Calculated properties

Within r²SCAN shifted to the HSE06 gap, GeAs₄S₈ in F4̄3m is found to have a direct optical absorption coefficient α at λ = 589 nm of 3.0 per μm and a η_max of an ideal 0.5 μm thick solar cell (direct transitions only) of 13.6 %.

Within r²SCAN, La₂TiPd₃Sb₄ in P4̄m2 is found to have a plasma frequency ωp of 2.79 eV, a √⟨v_F²⟩ of 4.32 ×10⁵ m/s, a figure of merit ρ0λ of 36.1 ×10⁻¹⁶ Ω m², a min. plasma freq. of 0.96 eV, a maximum plasma energy ħω_p of 3.34 eV and a ρλ along the most favorable axis of 26.6 ×10⁻¹⁶ Ω m².

Within r²SCAN+rVV10, Eu₃US₆ in R3̄ is found to have an EFG tensor eigenvalue Vzz for Eu of -7.09 ×10²¹ V/m², a η of the EFG at Eu of 0.06, an abs(CQ) for Eu of 155 MHz and a maximum europium nuclear quadrupole resonance (NQR) frequency of 46.4 MHz.

CsAmS2 in R-3m was studied in HSE06, where its calculated band gap equals 1.43 eV.